Calculated properties

Antisite C on the Si sublattice neighboring a substitutional N impurity at the C site in 4H-SiC (4H polytype, charge 0, spin 1/2, on the hexagonal site of C and the quasi-cubic site of Si, about Cs symmetry, nucleus: Si with 4 C at 1.87 to 1.90 Å, 2.66 Å from the atom with the most spin, mean of 2 alike) was studied in HSE06 (remark: the isotropic part lacks core polarization), where its ²⁹Si isotropic hf coupling (A_xx + A_yy + A_zz)/3 equals -69.0 MHz and its A_dip(²⁹Si) (A∥ = A_iso + 2A_dip) equals -3.76 MHz.

Ti(OiPr)4 adsorbed on fluorinated monoclinic ZrO2(-111), with 18.0 F per nm² (molecular adsorption, coverage 0.56 nm⁻²) was studied in r2SCAN+rVV10 (remark: the surface is metastable, as it has a lower form; a bond of the surface opens), where its total Bader charge summed over the adsorbate atoms, net of nuclear charge equals 0.33 e and its E_vac(after adsorption) − E_vac(before adsorption) equals -1.87 eV.

Within DD-PBE0 on HSE06 geometries, a substitutional Cl impurity at the O site neighboring a substitutional Zr impurity at the Al site in α-Al2O3 (#167) (charge +1, spin 1/2, about C1 symmetry, nucleus: Cl with 3 Al at 2.13 to 2.27 Å and 1 Zr at 2.39 Å, part of the defect, 2.39 Å from the atom with the most spin) is found to have an eQV_zz/h for ³⁵Cl of 14.6 MHz and a N↑ − N↓ in the atom's Voronoi cell of 0.044 electrons.

the reaction of H3PO4 with Si(OH)3–OSiH3 (model compound for SiO2) that cleaves the Si–O linkage in aqueous solution (6 additional explicit H₂O, etchant at 1 mol L⁻¹, associative reaction path) was studied in LC-ωPBE-D3(BJ)/SMD//B3LYP-D4 (remark: this method missed its lab check; the change with temperature is unreliable), where its base-10 logarithm of the per-bond Eyring rate in s⁻¹ at 80 °C and an etchant concentration of 1 mol L⁻¹ equals 0.8 and its base-10 logarithm of the per-bond Eyring rate in s⁻¹ at 160 °C and an etchant concentration of 1 mol L⁻¹ equals 1.2.

an extra O atom in amorphous Zr41Si11N48 (in one cell, at the most stable site, with nearby atoms Zr 2.13, Zr 2.16, Zr 2.18, Zr 2.24 Å away) was studied in r²SCAN (remark: a most stable site has a host atom moved to another place, and a lower one may have been missed; a learned potential made the glass), where its lowest of the three O vibrational frequencies with host atoms fixed equals 381 cm⁻¹, its O vibrational frequency (host atoms fixed, middle of three modes) equals 440 cm⁻¹ and its ω_max of the three O vibrational modes in the frozen-host approximation equals 510 cm⁻¹.

The reaction O-H* + WF6 → O-WF5* + HF (first ligand exchange) on α-cristobalite SiO2(101) with 2.4 OSiMe3 and 2.4 OH per nm² (1.63 nm² cell) was studied in HSE06-D3(BJ)//r2SCAN+rVV10 with a ωB97M-V cluster correction (remark: r2SCAN+rVV10 missed its lab check on barriers), where its reaction barrier with respect to the adsorbed initial state equals 1.11 eV, its TS energy relative to isolated reactants equals 0.75 eV, its E_a,rev (from adsorbed products) equals 1.17 eV and its overall barrier E_b (biggest climb from any state to a downstream state, up to and including desorption) equals 1.11 eV.

A Mn interstitial defect in zinc-blende BAs was studied in r2SCAN with HSE06 band edges (remark: a lower state may be missing; less sure for a partly filled d or f shell), where its trap level E_t − E_v (+1/0) equals 0.83 eV, its trap depth E_c − E_t (+1/0) equals 1.00 eV, its trap level E_t − E_v (0/-1) equals 1.51 eV and its trap depth E_c − E_t (0/-1) equals 0.32 eV.

Within RPBE on r2SCAN+rVV10 geometries, a ferroelectric Pca2_1 HfO2(001) film sandwiched between Ti-terminated TiN(111) electrodes under short-circuit conditions (8 cation planes thick, rock-salt TiN strained to fit the film, abrupt single-domain model, polarization counted from cubic fluorite, with 1 O removed for each outermost cation at its top interface, polarized toward the top interface) (remark: not checked against measurements; an energy is sensitive to spin; includes any change in the interface's reconstruction) is found to have a ΔE vs. stoichiometric interface (ref. O2, 0 K, no correction) of 4.78 eV per O removed.